First-principles data

Mg2SrO3(010) slab [Immm, No. 71], film thickness 4.1 Å; r2SCAN; electron affinity: 1.46 eV
InBaP(100) slab [Pnma, No. 62], film thickness 11.4 Å; optB88-vdW; work function: 3.23 eV
Fe4YP12 [Im-3, No. 204]; r2SCAN; lattice constant a: 7.757 Å; vs experiment: a = 7.789 Å (filled skutterudite)
AgPdSc [I4mm, No. 107]; mBEEF; calculated band gap: 0.00 eV